HfSnSe2Te2 (P-3m1) (-3.6% axial strain in the [0001] direction) was studied in r2SCAN, where its electronic DOS in a window of about ±0.2 eV centered on the Fermi energy equals 0.137 states/eV per atom.
Within rVV10+SOC, Mn6AlGaN2 (Fm-3m) is found to have an electronic DOS in a window of about ±0.2 eV centered on the Fermi energy of 0.997 states/eV per atom, a maximum local spin moment of 1.298 μ_B and a largest magnitude of the atomic orbital moment μL of 0.039 μ_B.
Cu2HgSnSe2Te2 (Fmm2) (-0.5% axial strain in the [010] direction) was studied in r2SCAN, where its electronic DOS in a window of about ±0.2 eV centered on the Fermi energy equals 0.080 states/eV per atom, its E_strain equals 0.109 meV per atom and its uniaxial normal stress (compression negative) equals -0.279 GPa.
Within LDA, IrNiSb (P4/nmm) is found to have an electronic DOS in a window of about ±0.2 eV centered on the Fermi energy of 0.177 states/eV per atom.
SbTe5 (P2/m) (biaxially strained by +3% in the (001) plane) was studied in OFR2, where its electronic DOS in a window of about ±0.2 eV centered on the Fermi energy equals 0.466 states/eV per atom, its E_strain equals 6.663 meV per atom and its average in-plane stress (σxx + σyy)/2 (tensile > 0) equals 1.137 GPa.
Within PBEsol, anti-ThCr2Si2-type Er2BiO2 is found to have an electronic DOS in a window of about ±0.2 eV centered on the Fermi energy of 2.309 states/eV per atom, a degree of spin polarisation around EF of -94.42 % and a maximum local spin moment of 2.715 μ_B.
Cd2SnPbGe2P2As2 (P1) (+0.8% biaxial strain in the (100) plane) was studied in r2SCAN, where its electronic DOS in a window of about ±0.2 eV centered on the Fermi energy equals 0.067 states/eV per atom, its E_strain equals 0.952 meV per atom and its average in-plane stress (σxx + σyy)/2 (tensile > 0) equals 0.753 GPa.
Within vdW-DF2, MoMn2Al (Fm-3m) (biaxially strained by -4.5% in the (001) plane) is found to have an electronic DOS in a window of about ±0.2 eV centered on the Fermi energy of 0.870 states/eV per atom, an average Fermi velocity of 2.154 10⁵ m/s, a degree of spin polarisation around EF of -66.92 %, a maximum local spin moment of 0.609 μ_B, an E_strain of 54.05 meV per atom and an average in-plane stress (σxx + σyy)/2 (tensile > 0) of -14.23 GPa.
Ta5Ni2 (I4/mmm) was studied in HISS, where its electronic DOS in a window of about ±0.2 eV centered on the Fermi energy equals 0.706 states/eV per atom.
Within r2SCAN, Ta4VCN4 (P3m1) is found to have an electronic DOS in a window of about ±0.2 eV centered on the Fermi energy of 0.329 states/eV per atom.
NbBSe (R-3m) (+0.75% uniaxial strain along [1-100]) was studied in rev-vdW-DF2, where its electronic DOS in a window of about ±0.2 eV centered on the Fermi energy equals 0.235 states/eV per atom.
Within LDA, Cu3In (Pm-3m) is found to have an electronic DOS in a window of about ±0.2 eV centered on the Fermi energy of 0.280 states/eV per atom and an average Fermi velocity of 11.58 10⁵ m/s.
VCrIr3Ni3 (P-6m2) was studied in r2SCAN, where its electronic DOS in a window of about ±0.2 eV centered on the Fermi energy equals 0.905 states/eV per atom and its degree of spin polarisation around EF equals 24.91 %.
TiIrAgCu (F-43m) was studied in PBEsol, where its electronic DOS in a window of about ±0.2 eV centered on the Fermi energy equals 0.639 states/eV per atom and its average Fermi velocity equals 4.109 10⁵ m/s.
Within HSE06, HfMnPtRh (F-43m) is found to have an electronic DOS in a window of about ±0.2 eV centered on the Fermi energy of 0.427 states/eV per atom, a degree of spin polarisation around EF of -3.94 % and a maximum local spin moment of 4.476 μ_B.
CaAuCuGe2 (I-4m2) was studied in PBEsol, where its electronic DOS in a window of about ±0.2 eV centered on the Fermi energy equals 0.308 states/eV per atom, its modulus of rigidity (Hill average) equals 22.66 GPa, its polycrystalline Young's modulus (Hill) equals 62.48 GPa, its elastic modulus C11 equals 138.4 GPa, its elastic modulus C12 equals 31.49 GPa and its elastic modulus C13 equals 75.20 GPa.
Within rev-vdW-DF2, YZnSn2 (P4/nmm) (biaxially strained by +1% in the (001) plane) is found to have an electronic DOS in a window of about ±0.2 eV centered on the Fermi energy of 0.437 states/eV per atom, an E_strain of 1.802 meV per atom and an average in-plane stress (σxx + σyy)/2 (tensile > 0) of 1.264 GPa.
InAsSnS (R3m) was studied in PBEsol, where its electronic DOS in a window of about ±0.2 eV centered on the Fermi energy equals 0.129 states/eV per atom.
Within PBEsol, La2CoNiO6 (R-3) (+2.4% shear strain between [11-20] and [1-100]) is found to have an electronic DOS in a window of about ±0.2 eV centered on the Fermi energy of 0.638 states/eV per atom, a degree of spin polarisation around EF of -55.68 % and a maximum local spin moment of 0.919 μ_B.
Within PBEsol, tantalum monoxide (P4/nmm) is found to have an electronic DOS in a window of about ±0.2 eV centered on the Fermi energy of 0.598 states/eV per atom and an average Fermi velocity of 4.298 10⁵ m/s.
Within MS0, InScCu2O2Te2 (P4mm) (under an applied pressure of 15 GPa) is found to have an electronic DOS in a window of about ±0.2 eV centered on the Fermi energy of 0.182 states/eV per atom.
Within PBEsol, Nb8Hf (I4/mmm) is found to have an electronic DOS in a window of about ±0.2 eV centered on the Fermi energy of 1.469 states/eV per atom.
Within MS1, VSi (P213) (in the unit cell of CrSi) is found to have an electronic DOS in a window of about ±0.2 eV centered on the Fermi energy of 0.406 states/eV per atom.
V6CN2 (P312) was studied in r2SCAN, where its electronic DOS in a window of about ±0.2 eV centered on the Fermi energy equals 0.466 states/eV per atom.